DFT results

Compound & Theory & Remark & Result \\
\hline
formation of CoH(NH2)(CO)2(NO) from Co(CO)2(NO) and NH3 by gas-phase oxidative addition & ωB97X-D3(BJ) & spin-contaminated & Co partial charge in the first reactant (Hirshfeld scheme) 0.10 e \\
gas-phase oxidative addition CoCp(CO) + H2O → CoHCp(OH)(CO) & ωB97X-D3(BJ) & - & Co partial charge in the first reactant (Hirshfeld scheme) 0.15 e; O–H interatomic distance for the bond undergoing reaction in the second reactant 0.96 Å; Mayer bond order in reactant 2 of the O–H bond involved in the reaction 1.00; q(O) (Hirshfeld, second reactant) -0.33 e \\